Computed values

formula  case  theory  remark  log10 uptake rate on W(110) minus log10 uptake rate on SiO2 at 250 °C  log10 uptake rate on W(110) minus log10 uptake rate on SiO2 at 400 °C  log10 uptake rate on W(110) minus log10 uptake rate on SiO2 at 550 °C
bare W(110) versus amorphous SiO2 with 4.1 OH per nm²  initial uptake of TaCl5 with no inhibitor, precursor at 10 Pa  transition-state theory on r2SCAN+rVV10 (no better than guessing on published processes)  this method missed its lab check on sticking probabilities; first steps on ideal surfaces, not a film's selectivity; one patch of a glass that a learned potential made; the slab has a lower form; this approach missed its lab check on selectivity; uptake on W(110) may be too high  0.0  0.2  0.4